Calculations on the second activated complex formed as HCl splits the aluminum–antimony bond of Al(OH)2(H2O)-SbH2 (a cluster mimicking AlSb) in aqueous solution (3 further explicit waters, etchant at 1 mol/L, its parts already together, a path on which the metal first binds the new group; at this point: Al-Sb breaks) with ωB97M-V/SMD//B3LYP-D4 yield a Wiberg bond index of the Al–Sb bond to the leaving group of 0.30.